- RuONCl3 (Cmcm): BSE on r2SCAN oxygen K-edge XANES linear dichroic signal 10.24 Mb, Bethe-Salpeter exciton binding energy Eb of the first O 1s absorption peak 3.2 eV
- Ru2OCl6 (C2/m): BSE on r2SCAN oxygen K-edge XANES linear dichroic signal 8.38 Mb, Bethe-Salpeter exciton binding energy Eb of the first O 1s absorption peak 1.9 eV
- K4(O2)Br2 (I4/mmm): BSE on r2SCAN oxygen K-edge XANES linear dichroic signal 16.06 Mb, Bethe-Salpeter exciton binding energy Eb of the first O 1s absorption peak 3.0 eV
- Si2P2O (P-3m1): BSE on r2SCAN oxygen K-edge XANES linear dichroic signal 1.83 Mb, Bethe-Salpeter exciton binding energy Eb of the first O 1s absorption peak -1.3 eV
- MgAlNOF6 (Ima2): BSE on r2SCAN oxygen K-edge XANES linear dichroic signal 13.71 Mb, Bethe-Salpeter exciton binding energy Eb of the first O 1s absorption peak 7.6 eV
- CO2 (Pa-3): BSE on r2SCAN oxygen K-edge XANES linear dichroic signal 0.00 Mb, Bethe-Salpeter exciton binding energy Eb of the first O 1s absorption peak 6.0 eV
- BaBi2OF10 (P-1): BSE on r2SCAN oxygen K-edge XANES linear dichroic signal 8.87 Mb, Bethe-Salpeter exciton binding energy Eb of the first O 1s absorption peak 1.3 eV
- beta-B2O3 (Cmc2_1): BSE on r2SCAN oxygen K-edge XANES linear dichroic signal 2.22 Mb, Bethe-Salpeter exciton binding energy Eb of the first O 1s absorption peak 0.7 eV
- Ga3OCl5 (P-1): BSE on r2SCAN oxygen K-edge XANES linear dichroic signal 5.45 Mb, Bethe-Salpeter exciton binding energy Eb of the first O 1s absorption peak 1.0 eV
- Ag2NOF7 (P1): BSE on r2SCAN oxygen K-edge XANES linear dichroic signal 14.69 Mb, Bethe-Salpeter exciton binding energy Eb of the first O 1s absorption peak 5.0 eV
- (NO)F·4HF (Cc): BSE on r2SCAN oxygen K-edge XANES linear dichroic signal 15.10 Mb, Bethe-Salpeter exciton binding energy Eb of the first O 1s absorption peak 7.9 eV
- IOF5 (I4): BSE on r2SCAN oxygen K-edge XANES linear dichroic signal 10.14 Mb, Bethe-Salpeter exciton binding energy Eb of the first O 1s absorption peak 5.1 eV
- (OF2)(SF6) (Cm): BSE on r2SCAN oxygen K-edge XANES linear dichroic signal 24.20 Mb, Bethe-Salpeter exciton binding energy Eb of the first O 1s absorption peak 9.3 eV
- Ti3SnO8 (Immm): BSE on r2SCAN oxygen K-edge XANES linear dichroic signal 2.42 Mb, Bethe-Salpeter exciton binding energy Eb of the first O 1s absorption peak 0.4 eV
- BiNOF6 (P-1): BSE on r2SCAN oxygen K-edge XANES linear dichroic signal 15.02 Mb, Bethe-Salpeter exciton binding energy Eb of the first O 1s absorption peak 6.9 eV
- (NO)(BF4) (Pnma): BSE on r2SCAN oxygen K-edge XANES linear dichroic signal 10.49 Mb, Bethe-Salpeter exciton binding energy Eb of the first O 1s absorption peak 7.7 eV
- Ca2(O2)F2 (P2_1/m): BSE on r2SCAN oxygen K-edge XANES linear dichroic signal 15.89 Mb, Bethe-Salpeter exciton binding energy Eb of the first O 1s absorption peak 4.9 eV
- CaCl2O2 (P-3m1): BSE on r2SCAN oxygen K-edge XANES linear dichroic signal 13.71 Mb, Bethe-Salpeter exciton binding energy Eb of the first O 1s absorption peak 4.2 eV
- SbNOF6 (P1): BSE on r2SCAN oxygen K-edge XANES linear dichroic signal 15.33 Mb, Bethe-Salpeter exciton binding energy Eb of the first O 1s absorption peak 7.7 eV
- (S12)(CO2) (P-1): BSE on r2SCAN oxygen K-edge XANES linear dichroic signal 9.28 Mb, Bethe-Salpeter exciton binding energy Eb of the first O 1s absorption peak 2.6 eV
- Ag3NOF10 (P1): BSE on r2SCAN oxygen K-edge XANES linear dichroic signal 14.44 Mb, Bethe-Salpeter exciton binding energy Eb of the first O 1s absorption peak 4.8 eV
- (OF2)(PF5) (Pm): BSE on r2SCAN oxygen K-edge XANES linear dichroic signal 24.10 Mb, Bethe-Salpeter exciton binding energy Eb of the first O 1s absorption peak 9.3 eV
- Cs2Nb(O2)F5 (Fmm2): BSE on r2SCAN oxygen K-edge XANES linear dichroic signal 14.93 Mb, Bethe-Salpeter exciton binding energy Eb of the first O 1s absorption peak 4.2 eV
- Mg2Hf2OHF13 (P1): BSE on r2SCAN oxygen K-edge XANES linear dichroic signal 21.32 Mb, Bethe-Salpeter exciton binding energy Eb of the first O 1s absorption peak 8.4 eV